First-principles data

Formula, Space group, System, Theory, Remark, Result
NiCoZr2, P2_1/m, at a pressure of 4 GPa, HISS, -, cell volume per atom 15.6 Å^3/atom
NaGeSb, P3m1, -, MS2, -, cell volume per atom 27.4 Å^3/atom
Zn2As2O7, C2/c, -, PBEsol, -, static dielectric constant ε0 9.5
IrLaAs, I4_1md, "under biaxial strain of +2% in the (100) plane, other dimensions fixed", PET-MAD-S 1.6 (machine-learned potential), -, energy relative to the unstrained structure 13.85 meV/atom; average in-plane stress (tensile positive) 4.766 GPa
CoMnBaP2, I-4m2, -, MS0, "doubtful: a missing or small moment may come from starting with too little spin, or none", "near-Fermi-level density of states (DOS, window half-width ≈ 0.4 eV) 0.608 states/eV per atom"
VLuN2, P6_3/mmc, same cell size and shape as LuNbN2, HISS, -, calculated energy band gap 0.61 eV
cassiterite (tin(IV) oxide), -, +1.6% strain applied along the [110] axis, PET-OMat-S (machine-learned potential), -, lowest optical-branch frequency at the BZ center (negative for an imaginary mode) -36.53 cm⁻¹
vacancy-ordered double perovskite Cs2PtBr6, Fm-3m, -, r²SCAN, -, cell volume per atom 35.0 Å^3/atom
Zr2SnSe3Te3, P3m1, -, LDA, doubtful, "near-Fermi-level density of states (DOS, window half-width ≈ 0.2 eV) 0.272 states/eV per atom"
Al4InP5, Imm2, -, r2SCAN+D3(BJ), doubtful, effective mass of electrons 0.34 m0
Ca4O3, P-43m, -, PET-OMat-S+D3(BJ) (machine-learned potential), -, cell volume per atom 20.9 Å^3/atom
AuNaRb3ICl2, Pm, -, r²SCAN, -, cell volume per atom 37.1 Å^3/atom
fluorite-type Sn2Pt, -, "under biaxial strain of +2.4% in the (110) plane, other dimensions fixed", HSE06, without LO-TO splitting, highest optical phonon frequency at Γ 135 cm⁻¹
TlCuO2, R-3m, -, MACE-MPA-0 (machine-learned potential), -, cell volume per atom 16.0 Å^3/atom
RuBaAsO6, P312, -, PBEsol, not the ground state, net spin moment 0.30 μB/atom
rubidium hexafluoridobromate(V), R-3m, (10-10)-plane biaxial strain: -1.5%, WC, -, calculated energy band gap 3.60 eV